{"formula": "Ga4CaO7", "sg": "C2/c", "xc": "HSE06", "theoretical minimum vertical gap between the valence and conduction bands [eV]": 4.48}
{"formula": "Hf8GeC15N32", "sg": "P1", "xc": "r2SCANh", "theoretical E_g^SOC [eV]": 3.79, "theoretical density [g/cm^3]": 3.86, "energy relative to the most stable decomposition products [meV atom⁻¹]": 85}
{"formula": "PbIBr", "sg": "Pnma", "case": "(101) surface", "xc": "r2SCAN+rVV10", "ionisation energy [eV]": 6.4}
{"formula": "Ir2Ru", "sg": "Immm", "case": "(101) facet", "xc": "r2SCAN", "vacuum work function [eV]": 5.4}